Simulation summary

Compound, Space group, Case, Theory, Remark, Result
GaN, -, "germanium incorporated on the gallium sublattice neighboring interstitial hydrogen, charge 0, Cs symmetry, local vibrational mode: the 2nd highest of 3", PBEsol at r2SCAN's lattice, -, harmonic wavenumber 1333 1/cm
amorphous SiO2 with 4.1 OH per nm², -, "gain peak (mostly the antisymmetric Si-O stretch of O bonded to two Si) in the infrared difference spectrum (after less before, reacting groups only, field normal to the surface, 20 cm-1 line width) of the step O-H* + Si2Cl6 → O-Si(SiCl3)Cl2* + HCl (SiCl3 = trichlorosilyl), 1.5 nm² cell", r2SCAN+rVV10, "such values missed their lab check in r2SCAN+rVV10; one small patch, and a learned potential made the glass; the product may have lower forms", harmonic wavenumber 1147 1/cm
4H-SiC, -, "interstitial hydrogen neighboring interstitial oxygen, 4H polytype, charge -1, Cs symmetry, local vibrational mode: the 2nd highest of 4", DFT (r2SCAN), the structure may be metastable in r2SCAN, harmonic wavenumber 1451 1/cm; harmonic frequency with the defect's H replaced by D 1071 1/cm
clean β-Si3N4(0001) slab, -, "band of the N-C stretch of CH3 bonded to N (mixed with the C-C stretch of CH3 bonded to C; skeletal bend at Si bonded to four N; the lower in wavenumber of 2 such; one mode per cell) at the reacting site after the step Hf(NEtMe)4 → Hf(NEtMe)3* + NEtMe*, 1.5 nm² cell", r2SCAN+rVV10, such values missed their lab check in r2SCAN+rVV10; the product may have lower forms, harmonic wavenumber 989 1/cm
"otherwise H-covered Ge(001)-2×1, with its top layer of Si", -, "band of the antisymmetric stretch of H bonded to two Si (one mode per cell) at the reacting site after the step Cl* + H* → HCl(g) (with both atoms from the first of two neighbouring top atoms that aren't dimerised (SiH-Cl and SiH-H); each site atom also has an outer H), 2.6 nm² cell", r2SCAN+rVV10, the product may have lower forms, harmonic wavenumber 1618 1/cm; harmonic frequency with H replaced by D 1152 1/cm
ZnGaInO4, No. 10, "silicon incorporated on the gallium sublattice neighboring a native oxygen interstitial, Ga and Zn ordered in rows, charge +1, C1 but nearly Cs symmetry, local vibrational mode: the highest of 4, mainly a stretch of O-O", RPBE at r2SCAN's lattice, "its lab check passed, but had no case like this", harmonic wavenumber 973 1/cm
β-Ga2O3, No. 12, "carbon incorporated on the oxygen sublattice neighboring interstitial hydrogen, charge +3, at a 3-fold site of O, C1 but nearly Cs symmetry, local vibrational mode: the 5th highest of 5", DFT (r2SCAN), "its lab check passed, but had no case like this; may lie within the host's longitudinal optical band", harmonic wavenumber 827 1/cm
clean Si(001)-2×1, -, "band of the bend of GeH bonded to three Si (2 modes per cell) at the reacting site after the step AsH3(g) → AsH2* + H* (at neighbouring atoms of two dimers in one row (bare Ge and bare Ge)), 2.4 nm² cell", DFT (PBEsol), the product may have lower forms, harmonic vibrational frequency (intensity-weighted average) 531 1/cm
baddeleyite-type HfO2, -, "carbon incorporated on the oxygen sublattice neighboring lutetium incorporated on the hafnium sublattice, charge +3, at a 3-fold site of O, C1 symmetry, local vibrational mode: the 2nd highest of 3, an asymmetric O-C-O stretch", DFT (r2SCAN), "its lab check passed, but had no case like this; the structure may be metastable in r2SCAN", harmonic wavenumber 1162 1/cm; harmonic LVM frequency (defect carbon as ¹³C instead of ¹²C) 1131 1/cm; harmonic vibrational frequency with ¹⁸O substituted for ¹⁶O at an O site 1.33 Å from the defect C atom 1146 1/cm
hydroxylated alpha-Al2O3 (0001) carrying 15.3 × 10¹⁴ bridging OH/cm², -, "band of the bend of CH bonded to two C (mixed with the C-C stretch of CH bonded to two C; bend of CH bonded to two C and Hf; the 3rd highest in wavenumber of 7 such; one mode per cell) at the reacting site after the step O-H* + Hf(MeCp)2Me(OMe) → O-Hf(MeCp)2(OMe)* + CH4, 1.4 nm² cell", DFT (PBEsol), such values missed their lab check in r2SCAN+rVV10; the product may have lower forms, harmonic wavenumber 1037 1/cm
gaseous TaCl3⁻, -, "quartet, anion of: tantalum trichloride", ωB97X-D3(BJ), a ground state's spin is unsure, harmonic wave number ν̃ of vibration 1 of 6 in order of increasing energy 45 1/cm; harmonic wave number ν̃ of vibration 2 of 6 in order of increasing energy 70 1/cm; harmonic wave number ν̃ of vibration 3 of 6 in order of increasing energy 72 1/cm; harmonic wave number ν̃ of vibration 4 of 6 in order of increasing energy 318 1/cm; harmonic wave number ν̃ of vibration 5 of 6 in order of increasing energy 330 1/cm; harmonic wave number ν̃ of vibration 6 of 6 in order of increasing energy 330 1/cm
gaseous WOS⁻, -, "quartet, anion of: oxosulfidotungsten", ωB97X-D3(BJ), -, harmonic wave number ν̃ of vibration 1 of 3 in order of increasing energy 158 1/cm; harmonic wave number ν̃ of vibration 2 of 3 in order of increasing energy 485 1/cm; harmonic wave number ν̃ of vibration 3 of 3 in order of increasing energy 949 1/cm
gaseous PbOCl2⁺, -, "doublet, cation of: dichlorooxolead", ωB97X-D3(BJ), -, harmonic wave number ν̃ of vibration 1 of 6 in order of increasing energy 75 1/cm; harmonic wave number ν̃ of vibration 2 of 6 in order of increasing energy 98 1/cm; harmonic wave number ν̃ of vibration 3 of 6 in order of increasing energy 104 1/cm; harmonic wave number ν̃ of vibration 4 of 6 in order of increasing energy 391 1/cm; harmonic wave number ν̃ of vibration 5 of 6 in order of increasing energy 424 1/cm; harmonic wave number ν̃ of vibration 6 of 6 in order of increasing energy 603 1/cm
gaseous CoFCl⁻, -, "triplet, anion of: chlorofluorocobalt", ωB97X-D3(BJ), -, harmonic wave number ν̃ of vibration 1 of 4 in order of increasing energy 130 1/cm; harmonic wave number ν̃ of vibration 2 of 4 in order of increasing energy 132 1/cm; harmonic wave number ν̃ of vibration 3 of 4 in order of increasing energy 326 1/cm; harmonic wave number ν̃ of vibration 4 of 4 in order of increasing energy 548 1/cm
gaseous ZnHBr⁻, -, "doublet, anion of: bromohydridozinc", ωB97X-D3(BJ), -, harmonic wave number ν̃ of vibration 1 of 3 in order of increasing energy 194 1/cm; harmonic wave number ν̃ of vibration 2 of 3 in order of increasing energy 437 1/cm; harmonic wave number ν̃ of vibration 3 of 3 in order of increasing energy 1513 1/cm
"Si0.5Ge0.5(100)-(2×1), with one H on each dimer atom", -, "band of the bend of GeH bonded to Ge and two Si (mixed with the bend of GeH bonded to two Ge and Si; 4 modes per cell), 1.2 nm² cell", rev-vdW-DF2, one random arrangement of the alloy, harmonic vibrational frequency (intensity-weighted average) 531 1/cm
gaseous NBr2⁺, -, "singlet, cation of: nitrogen dibromide", ωB97X-D3(BJ), -, harmonic wave number ν̃ of vibration 1 of 3 in order of increasing energy 203 1/cm; harmonic wave number ν̃ of vibration 2 of 3 in order of increasing energy 658 1/cm; harmonic wave number ν̃ of vibration 3 of 3 in order of increasing energy 855 1/cm
cubic Y2O3, Ia-3, "Al on Y's site next to Si on Y's site, charge -1, C1 symmetry, local vibrational mode: the highest of 5 found about its light atoms", HSE06 at r2SCAN's lattice, "its lab check passed, but had no case like this; the structure may be metastable in r2SCAN", harmonic wavenumber 715 1/cm
gaseous PbCl3⁺, -, "singlet, cation of: lead trichloride", ωB97X-D3(BJ), -, harmonic wave number ν̃ of vibration 1 of 6 in order of increasing energy 78 1/cm; harmonic wave number ν̃ of vibration 2 of 6 in order of increasing energy 79 1/cm; harmonic wave number ν̃ of vibration 3 of 6 in order of increasing energy 91 1/cm; harmonic wave number ν̃ of vibration 4 of 6 in order of increasing energy 380 1/cm; harmonic wave number ν̃ of vibration 5 of 6 in order of increasing energy 420 1/cm; harmonic wave number ν̃ of vibration 6 of 6 in order of increasing energy 420 1/cm
"H2S-covered zinc-blende ZnS(110) (one molecule per topmost Zn, degree of dissociation into SH and H equal to 1/3)", -, "band of the S-H stretch of SH2 bonded to Zn (the 5th highest in wavenumber of 6 such; one mode per cell), 1.2 nm² cell", r2SCAN+rVV10, -, harmonic wavenumber 2259 1/cm; anharmonic frequency (Morse estimate) 2079 1/cm; harmonic frequency with H replaced by D 1624 1/cm
bare Ru(0001), -, "band of the antisymmetric C-H stretch of CH3 bonded to N (the lower in wavenumber of 2 such; 4 modes per cell) at the reacting site after the step Hf(NMe2)4 → Hf(NMe2)3* + NMe2*, 1.0 nm² cell", rev-vdW-DF2, such values missed their lab check in r2SCAN+rVV10; the product may have lower forms, harmonic vibrational frequency (intensity-weighted average) 2866 1/cm
2H-MoS2, -, "nitrogen incorporated on the sulfur sublattice neighboring a sulfur vacancy defect, 2H polytype, at the measured lattice, charge +1, C3v symmetry, local vibrational mode: the highest of 2, 2-fold degenerate", DFT (r2SCAN), the structure may be metastable in r2SCAN, harmonic wavenumber 705 1/cm; ω_harm (reduced displacement set for functional comparison) 707 1/cm; harmonic wavenumber after ¹⁴N → ¹⁵N isotopic substitution at the defect N atom 683 1/cm
gaseous YF3⁺, -, "doublet, cation of: yttrium trifluoride", ωB97X-D3(BJ), -, harmonic wave number ν̃ of vibration 1 of 6 in order of increasing energy 90 1/cm; harmonic wave number ν̃ of vibration 2 of 6 in order of increasing energy 104 1/cm; harmonic wave number ν̃ of vibration 3 of 6 in order of increasing energy 301 1/cm; harmonic wave number ν̃ of vibration 4 of 6 in order of increasing energy 362 1/cm; harmonic wave number ν̃ of vibration 5 of 6 in order of increasing energy 549 1/cm; harmonic wave number ν̃ of vibration 6 of 6 in order of increasing energy 685 1/cm
gaseous NbOCl2⁻, -, "triplet, anion of: dichlorooxoniobium", ωB97X-D3(BJ), a ground state's spin is unsure, harmonic wave number ν̃ of vibration 1 of 6 in order of increasing energy 88 1/cm; harmonic wave number ν̃ of vibration 2 of 6 in order of increasing energy 105 1/cm; harmonic wave number ν̃ of vibration 3 of 6 in order of increasing energy 168 1/cm; harmonic wave number ν̃ of vibration 4 of 6 in order of increasing energy 308 1/cm; harmonic wave number ν̃ of vibration 5 of 6 in order of increasing energy 350 1/cm; harmonic wave number ν̃ of vibration 6 of 6 in order of increasing energy 983 1/cm